Calculated properties

Zn2Cd2Se3Te (space group Cm, #8) by DFT (r2SCAN) → unit-cell parameter a 15.63 Å, b-axis length 4.225 Å, cell length c 7.378 Å, D_calc 5.512 g/cm³, mean nearest-neighbour (NN) spacing 2.550 Å, conventional-cell β 117.1 deg
CoAl2Ru (space group Fm-3m, #225), at 15 GPa by AM05 → calculated bandgap energy 0.00 eV
Zr2LaKO6 (space group Pmm2, #25) by DFT (PBEsol) (remark: doubtful: it includes the strain energy of another functional's geometry) → E_form -3.27 eV/atom
SrGeCO (space group P3m1, #156), on the lattice of SrSnCO by MACE-MPA-0 (machine-learned potential) → lowest zone-centre optic mode frequency (negative when imaginary) 87.52 cm⁻¹